Simulation summary

According to Meep, on r2SCAN, intermetallic V6CoNi (space group Pm-3) has a dense-line contrast of the mask of 91.6 % and a mask-induced best-focus difference between two pitches of 14.4 nm.